Computed values

| compound | space group | case | method | remark | ⁹¹Zr quadrupole coupling constant C_Q [MHz] | Voronoi spin population of the atom [electrons] |
|---|---|---|---|---|---|---|
| baddeleyite (O₂Zr) | - | N–Sr defect pair (NO–SrZr), charge +2, spin 1/2, on the O site with 3 Zr at a mean 2.09 Å, about C1 symmetry, nucleus: Zr with 6 O at 2.07 to 2.20 Å and 1 N at 2.41 Å, 2.41 Å from the atom with the most spin | r2SCAN on HSE06 geometries | - | -46.0 | -0.004 |
| O₄SiZr | I4₁/amd, tetragonal | vacant Si site (VSi), charge 0, spin 1, about C1 symmetry, nucleus: Zr with 8 O at 1.97 to 2.37 Å, 4.27 Å from the atom with the most spin | DD-PBE0 on HSE06 geometries | a lower, rearranged state exists; the state is in doubt | -44.7 | 0.002 |